ZnPd2Hf (P4/mmm) / r²SCAN / volume: 16.2 Å³ per atom
Ba6PTe2I3 (C2/m) / r²SCAN+rVV10 / volume: 41.4 Å³ per atom
Y4LaS6 (Cmcm) / r²SCAN / volume: 22.8 Å³ per atom
Ba3RhSn3 (C2/m) / r²SCAN / volume: 34.2 Å³ per atom
In5AtBr4 (C2/m) / r²SCAN+rVV10 / volume: 33.8 Å³ per atom
Li2NiNpO6 (P1) / r²SCAN+U / volume: 10.5 Å³ per atom
PdRh2La2 (Immm) / r²SCAN / volume: 21.6 Å³ per atom
TaCoNi14 (Amm2) / r²SCAN / volume: 11.0 Å³ per atom
Ag2PO4 (I4/mmm) / r²SCAN / volume: 17.1 Å³ per atom
BiIn5Ca6 (Cmmm) / r²SCAN / volume: 28.8 Å³ per atom
AuPd2Zr (Pmmn) / r²SCAN / volume: 16.8 Å³ per atom
VTi4N4 (I4/m) / r²SCAN / volume: 10.3 Å³ per atom